* Ge3C2 in I-4m2, In substituting for Ge (site 1 of 4), 8.33% In: r²SCAN+SOC density of states within about 0.4 eV of the Fermi level 0.081 states/eV per atom